First-principles data

* SmPt2Si2 in P4/nmm, (103) surface: r2SCAN surface formation energy 1.42 J/m2
* columbite MnNb$_2$O$_6$(110) slab: r2SCAN surface formation energy 1.01 J/m2
* Ni$_3$Rh$_4$(001) slab in I4/mmm, tetragonal: r2SCAN surface formation energy 2.47 J/m2
* CsBrF$_6$(14$\bar{5}$0) slab in R$\bar{3}$, rhombohedral: r2SCAN surface formation energy 0.10 J/m2
* PaPd2Sn in Fm-3m, #225, (111) facet: r2SCAN surface formation energy 1.33 J/m2
* InGaN2 in I-42d, (111) surface: r2SCAN+rVV10 (remark: may be polar) surface formation energy 2.38 J/m2
* hexagonal Mg2Ni in P6222, (11-22) surface, no spin: r2SCAN surface formation energy 1.24 J/m2
* Ti$_2$Mn$_3$Si(0001) slab in P6$_3$/mmc, hexagonal: r2SCAN surface formation energy 2.57 J/m2
* Zr$_4$MnCu(110) slab in P4/mcc, tetragonal: r2SCAN surface formation energy 1.87 J/m2
* Y$_4$Al$_4$O$_{11}$(112) slab in P1, triclinic: r2SCAN (remark: may be polar) surface formation energy 1.57 J/m2
* Hf4NiGa in P4/mcc, (001) surface: r2SCAN surface formation energy 2.05 J/m2
* VCo in Pm-3m, (221) surface: r2SCAN surface formation energy 3.01 J/m2